* fluorinated α-Al2O3 (0001) surface with an F coverage of 10.2 nm⁻², reaction Al* + 3 F* + CH4(g) → Al vacancy + AlF2(CH3)(g) + HF(g) at a top Al atom (originally bonded to 3 F and 3 O), rebuilt surface structure, A_cell = 1.37 nm²: r2SCAN+rVV10 (remark: this method missed its lab check on which materials etch; the surface has many rebuilt forms, and lower ones may exist) overall reaction energy per atom removed 6.57 eV
* bulk CuCl2 [C2/m], etch reaction CuCl2(s) + 2 iPrOH(g) → Cu(OiPr)2(g) + 2 HCl(g): r2SCAN+rVV10 overall reaction energy per atom removed 3.26 eV
* NiO bulk phase [Fm-3m], etch reaction NiO(s) + 2 HCl(g) + 2 CO(g) → NiCl2(CO)2(g) + H2O(g): RPBE//r2SCAN+rVV10 (remark: only r2SCAN+rVV10 has a lab check's verdict) overall reaction energy per atom removed -2.04 eV
* α-AlF3 (01-12) surface with one additional AlF3 unit on it, reaction Al* + 3 F* + 3 Hacnac(g) → Al(acnac)3(g) + 3 HF(g) (acnac = 4-iminopent-2-en-2-olate) at the added Al atom (originally bonded to 5 F), simulation cell with a 1.92 nm² cross-section parallel to the surface: r2SCAN+rVV10 (remark: this method missed its lab check on which materials etch) overall reaction energy per atom removed 3.08 eV
* fluorinated anatase TiO2(101) carrying 10.3 F/nm², reaction Ti* + 4 F* + Ga(NMe2)3(g) → Ti vacancy + TiF3(NMe2)(g) + GaF(NMe2)2(g) at a top Ti atom (originally bonded to 4 O and 2 F), simulation cell with a 1.16 nm² cross-section parallel to the surface: rev-vdW-DF2//r2SCAN+rVV10 (remark: r2SCAN+rVV10 missed its lab check on which materials etch) overall reaction energy per atom removed 2.94 eV
* LaCl3(10-10), reaction La* + 3 Cl* + 2 H(Me2amd)(g) → La vacancy + LaCl(Me2amd)2(g) + 2 HCl(g) (Me2amd = N,N'-dimethylacetamidinate) at a top La atom (originally bonded to 8 Cl), 1.96 nm² cell: ωB97M-V//r2SCAN+rVV10 (remark: r2SCAN+rVV10 missed its lab check on which materials etch) overall reaction energy per atom removed 6.11 eV
* (110) surface of NiF2, reaction Ni* + 2 F* + NH3(g) → Ni vacancy + NiF2(NH3)(g) at a top Ni atom (originally bonded to 5 F), simulation cell with a 1.20 nm² cross-section parallel to the surface: rev-vdW-DF2//r2SCAN+rVV10 (remark: not checked against measurements) overall reaction energy per atom removed 3.03 eV
* ZnCl2 bulk phase [Pna21], etch reaction ZnCl2(s) + 2 H(Me2amd)(g) → Zn(Me2amd)2(g) + 2 HCl(g) (Me2amd = N,N'-dimethylacetamidinate): RPBE//r2SCAN+rVV10 (remark: only r2SCAN+rVV10 has a lab check's verdict) overall reaction energy per atom removed 1.99 eV
* fluorinated bixbyite In2O3(111) with 3.4 F/nm², reaction In* + 3 F* + 2 Hdmae(g) → In vacancy + InF(dmae)2(g) + 2 HF(g) (dmae = 2-dimethylaminoethoxide) at a top In atom (originally bonded to 3 O and 3 F), simulation cell with a 1.78 nm² cross-section parallel to the surface: HSE06-D3(BJ)//r2SCAN+rVV10 (remark: r2SCAN+rVV10 missed its lab check on which materials etch) overall reaction energy per atom removed 4.91 eV
* 5-fold site on the CrF3(01-12) surface, reaction Cr* + 3 F* + 2 Sn(acac)2(g) → Cr vacancy + CrF(acac)2(g) + 2 SnF(acac)(g) at a top Cr atom (originally bonded to 5 F), simulation cell with a 1.27 nm² cross-section parallel to the surface: rev-vdW-DF2//r2SCAN+rVV10 (remark: r2SCAN+rVV10 missed its lab check on which materials etch; includes a rearrangement of the surface; its electronic state is in doubt) overall reaction energy per atom removed 3.15 eV
* BaF2 bulk phase [Fm-3m], etch reaction BaF2(s) + 2 C2H6(g) → Ba(C2H5)2(g) + 2 HF(g): r2SCAN+rVV10 overall reaction energy per atom removed 9.87 eV
* β-ZrF4(100) plus one ZrF4 formula unit, reaction Zr* + 4 F* + 2 SiH4(g) → ZrH2F2(g) + 2 SiH3F(g) at the added Zr atom (originally bonded to 6 F), simulation cell with a 1.54 nm² cross-section parallel to the surface: r2SCAN+rVV10 (remark: this method missed its lab check on which materials etch) overall reaction energy per atom removed 4.35 eV
* six-coordinated surface site of ScF3(100), reaction Sc* + 3 F* + SiBr4(g) → Sc vacancy + ScF2Br(g) + SiFBr3(g) at a top Sc atom (originally bonded to 6 F), simulation cell with a 1.62 nm² cross-section parallel to the surface: rev-vdW-DF2//r2SCAN+rVV10 (remark: r2SCAN+rVV10 missed its lab check on which materials etch; includes a rearrangement of the surface; the vacancy's form may be peculiar to r2SCAN+rVV10) overall reaction energy per atom removed 4.00 eV
* (111) surface of SrF2, reaction Sr* + 2 F* + 2 C2H6(g) → Sr vacancy + Sr(C2H5)2(g) + 2 HF(g) at a top Sr atom (originally bonded to 7 F), simulation cell with a 1.29 nm² cross-section parallel to the surface: r2SCAN+rVV10 (remark: this method missed its lab check on which materials etch) overall reaction energy per atom removed 12.59 eV
* ZrF4 in amorphous form, reaction Zr* + 4 F* + 3 Si(CH3)3(OCH3)(g) → Zr vacancy + ZrF(OCH3)3(g) + 3 SiF(CH3)3(g) at a top Zr atom (originally bonded to 6 F), simulation cell with a 1.39 nm² cross-section parallel to the surface: HSE06-D3(BJ)//r2SCAN+rVV10 (remark: r2SCAN+rVV10 missed its lab check on which materials etch; one site of one small amorphous model) overall reaction energy per atom removed 2.41 eV
* (110) surface of CuBr, reaction Cu* + Br* + 2 CO(g) → Cu vacancy + CuBr(CO)2(g) at a top Cu atom (originally bonded to 3 Br), simulation cell with a 1.78 nm² cross-section parallel to the surface: r2SCAN+rVV10 (remark: not checked against measurements; the whole slab distorted, so it may not be the real surface) overall reaction energy per atom removed 0.04 eV
* CaF2(111), reaction Ca* + 2 F* + 2 CO(g) → Ca vacancy + CaF2(CO)2(g) at a top Ca atom (originally bonded to 7 F), 1.52 nm² cell: ωB97M-V//r2SCAN+rVV10 (remark: not checked against measurements) overall reaction energy per atom removed 6.03 eV
* CuCl bulk phase [F-43m], etch reaction CuCl(s) + 2 PEt3(g) → CuCl(PEt3)2(g): rev-vdW-DF2//r2SCAN+rVV10 (remark: only r2SCAN+rVV10 has a lab check's verdict) overall reaction energy per atom removed -1.07 eV
* fluorinated (110)-oriented rutile SnO2 with a surface fluorine concentration of 9.3 atoms nm⁻², reaction Sn* + 4 F* + 2 N2H4(g) → Sn vacancy + SnF4(N2H4)2(g) at a top Sn atom (originally bonded to 5 O and 1 F), simulation cell with a 1.29 nm² cross-section parallel to the surface: HSE06-D3(BJ)//r2SCAN+rVV10 (remark: not checked against measurements; sensitive to the slab's thickness) overall reaction energy per atom removed 3.18 eV
* bulk Ga2O3 [C2/m], etch reaction 1/2 Ga2O3(s) + 3 Hdmae(g) → Ga(dmae)3(g) + 1.5 H2O(g) (dmae = 2-dimethylaminoethoxide): HSE06-D3(BJ)//r2SCAN+rVV10 (remark: only r2SCAN+rVV10 has a lab check's verdict) overall reaction energy per atom removed 0.57 eV
* PbF2 bulk phase [Fm-3m], etch reaction PbF2(s) + CO(g) → PbF2(CO)(g): rev-vdW-DF2//r2SCAN+rVV10 (remark: only r2SCAN+rVV10 has a lab check's verdict) overall reaction energy per atom removed 2.10 eV
* HfOF2 in amorphous form, reaction Hf* + 4 F* + 3 SiI4(g) → Hf vacancy + HfFI3(g) + 3 SiFI3(g) at a top Hf atom (originally bonded to 6 F), simulation cell with a 1.39 nm² cross-section parallel to the surface: RPBE//r2SCAN+rVV10 (remark: r2SCAN+rVV10 missed its lab check on which materials etch; one site of one small amorphous model) overall reaction energy per atom removed 0.41 eV
* (10-14) surface of MnCl2, reaction Mn* + 2 Cl* + 2 Hacnac(g) → Mn vacancy + Mn(acnac)2(g) + 2 HCl(g) (acnac = 4-iminopent-2-en-2-olate) at a top Mn atom (originally bonded to 5 Cl), simulation cell with a 1.58 nm² cross-section parallel to the surface: RPBE//r2SCAN+rVV10 (remark: r2SCAN+rVV10 missed its lab check on which materials etch; a structure isn't fully relaxed; another spin state is close in energy) overall reaction energy per atom removed 1.49 eV
* clean bixbyite Y2O3(111), reaction Y* + 3 HCl(g) + PEt3(g) → Y vacancy holding 3 H + YCl3(PEt3)(g) at a top Y atom (originally bonded to 5 O), simulation cell with a 1.94 nm² cross-section parallel to the surface: r2SCAN+rVV10 (remark: not checked against measurements) overall reaction energy per atom removed -1.81 eV
* (001) surface of SnF4, reaction Sn* + 4 F* + 2 H(Me2amd)(g) → Sn vacancy + SnF2(Me2amd)2(g) + 2 HF(g) (Me2amd = N,N'-dimethylacetamidinate) at a top Sn atom (originally bonded to 6 F), simulation cell with a 1.65 nm² cross-section parallel to the surface: HSE06-D3(BJ)//r2SCAN+rVV10 (remark: r2SCAN+rVV10 missed its lab check on which materials etch) overall reaction energy per atom removed 3.21 eV
* fluorinated m-ZrO2(-111) with 18.0 F/nm², reaction Zr* + 4 F* + Hacac(g) → Zr vacancy + ZrF3(acac)(g) + HF(g) at a top Zr atom (originally bonded to 6 F; already out on the surface, 6.4 Å from its lattice site), rebuilt surface structure, A_cell = 1.33 nm²: rev-vdW-DF2//r2SCAN+rVV10 (remark: r2SCAN+rVV10 missed its lab check on which materials etch; the surface has many rebuilt forms, and lower ones may exist; the surface is metastable, as it has a lower form) overall reaction energy per atom removed 1.89 eV
* FeCl2(10-14), reaction Fe* + 2 Cl* + Hhfac(g) → Fe vacancy + FeCl(hfac)(g) + HCl(g) at a top Fe atom (originally bonded to 5 Cl), 1.50 nm² cell: HSE06-D3(BJ)//r2SCAN+rVV10 (remark: r2SCAN+rVV10 missed its lab check on which materials etch; includes a rearrangement of the surface; the vacancy's form may be peculiar to r2SCAN+rVV10) overall reaction energy per atom removed 3.29 eV
* InF3 bulk phase [R-3c], etch reaction InF3(s) + 2 N2H4(g) → InF3(N2H4)2(g): r2SCAN+rVV10 overall reaction energy per atom removed 0.72 eV
* bulk-phase Ni [Fm-3m], etch reaction Ni(s) + 3 CO(g) → Ni(CO)3(g): RPBE//r2SCAN+rVV10 (remark: not checked against measurements) overall reaction energy per atom removed -1.59 eV